CsRbPb2Sb2 (P3m1) by r2SCAN+rVV10 → calculated band-gap energy 0.6 eV
NiTiVS$_{4}$ (Cm) by r2SCAN → calculated band-gap energy 0.1 eV
CHF$_{2}$KO$_{4}$S$_{2}$ (P2$_{1}$/c) by HSE06 → calculated band-gap energy 6.7 eV
CH$_{3}$NdO$_{7}$S (P4$_{3}$) by HSE06 (remark: 4f levels left out) → calculated band-gap energy 6.4 eV